First-principles data

At the DFT (r2SCAN) level, MnP-type NiSi(010) exposed to 4.4 oxygen atoms per nm², deposited randomly, post-deposition annealed (averaged over 2 independent structures, in-plane cell area 114 Å²) (remark: not checked against measurements) shows a k∥-conserving fraction of electron reflection of 0.38 and a proportion of electrons scattered into another band on reflection of 0.59.

According to DFT (r2SCAN), CsCl-type NiAl(110) with one Ta adatom per surface cell (surface area per cell: 93 Å²) (remark: not checked against measurements) has a k∥-conserving fraction of electron reflection of 0.52 and a proportion of electrons scattered into another band on reflection of 0.07.

According to DFT (r2SCAN), S adatom on bcc Mo(211), one per surface cell (surface area per cell: 146 Å²) (remark: not checked against measurements) has a k∥-conserving fraction of electron reflection of 0.77 and a proportion of electrons scattered into another band on reflection of 0.25.

According to DFT (r2SCAN), H-adsorbed Si-terminated CoSi2(100) surface of the fluorite phase, 1 H atom per cell (surface area per cell: 113 Å²) (remark: not checked against measurements; the bare face reconstructs in this cell) has a k∥-conserving fraction of electron reflection of 0.59 and a proportion of electrons scattered into another band on reflection of 0.37.

At the DFT (r2SCAN) level, fcc Rh(111) with a single Si adatom per supercell (surface area per cell: 100 Å²) (remark: not checked against measurements) shows a k∥-conserving fraction of electron reflection of 0.69 and a proportion of electrons scattered into another band on reflection of 0.36.

According to DFT (r2SCAN), CsCl-type RuAl(110) with one Al adatom per surface cell (surface area per cell: 101 Å²) (remark: not checked against measurements) has a k∥-conserving fraction of electron reflection of 0.75 and a proportion of electrons scattered into another band on reflection of 0.32.

At the DFT (r2SCAN) level, fcc-Cu(110) with post-deposition-annealed O, 3.7 atoms/nm² placed at random (averaged over 2 independent structures, in-plane cell area 108 Å²) (remark: not checked against measurements) shows a k∥-conserving fraction of electron reflection of 0.35 and a proportion of electrons scattered into another band on reflection of 0.00.

According to DFT (r2SCAN), CsCl-type IrAl(110) with one C adatom per surface cell (surface area per cell: 101 Å²) (remark: not checked against measurements; a wider cell would probably scatter more) has a k∥-conserving fraction of electron reflection of 0.90 and a proportion of electrons scattered into another band on reflection of 0.07.

At the DFT (r2SCAN) level, fcc Ir(100) with a single C adatom per supercell (surface area per cell: 118 Å²) (remark: not checked against measurements) shows a k∥-conserving fraction of electron reflection of 0.76 and a proportion of electrons scattered into another band on reflection of 0.26.

According to DFT (r2SCAN), bcc W(100) roughened by a compact island of about half a monolayer of its own atoms (surface area per cell: 161 Å²) (remark: not checked against measurements; the bare face reconstructs in this cell) has a k∥-conserving fraction of electron reflection of 0.36 and a proportion of electrons scattered into another band on reflection of 0.41.

According to DFT (r2SCAN), Si-terminated fluorite NiSi2(111) with 4.0 Cl atoms per nm², deposited at random and annealed (mean of 2 samples, cut with its top layer 0.78 Å above the next (Ni) layer, 151 Å² surface cell) (remark: not checked against measurements; the samples are probably one ordered structure) has a k∥-conserving fraction of electron reflection of 0.85 and a proportion of electrons scattered into another band on reflection of 0.28.